DFT results

When AlInGa6P4As4 (P1) is calculated with GGA-PBEsol, the mass per unit volume is 4.637 g/cm^3, the mean nearest-neighbour (NN) spacing is 2.390 Å, the a is 6.863 Å, the cell length b is 7.923 Å, the c-axis lattice parameter is 7.931 Å and the mean nearest-neighbour (NN) distance of indium for a coordination number of 4 is 2.541 Å.
When ordered In₀.₅Al₀.₅P₀.₅Sb₀.₂₅As₀.₂₅ (Pm) is calculated with GGA-PBE, the mass per unit volume is 4.241 g/cm^3, the mean nearest-neighbour (NN) spacing is 2.478 Å, the mean nearest-neighbour (NN) distance of arsenic for a coordination number of 4 is 2.576 Å and the mean nearest-neighbour (NN) distance of antimony for a coordination number of 4 is 2.688 Å.
When MnCo2ZnF8 (Pm) is calculated with GGA-PBE, the mass per unit volume is 4.322 g/cm^3, the mean nearest-neighbour (NN) spacing is 2.053 Å, the a is 4.800 Å, the cell length b is 3.250 Å, the c-axis lattice parameter is 9.610 Å and the lattice parameter β (conventional cell) is 90.19 deg.
When Cu₃Mg₂CdP₄ (P4̄2m) is calculated with GGA-PBEsol, the mass per unit volume is 4.448 g/cm^3, the mean nearest-neighbour (NN) spacing is 2.402 Å, the a is 5.571 Å, the c-axis lattice parameter is 5.721 Å, the mean nearest-neighbour (NN) distance of cadmium for a coordination number of 8 is 2.703 Å and the mean nearest-neighbour (NN) distance of magnesium for a coordination number of 8 is 2.707 Å.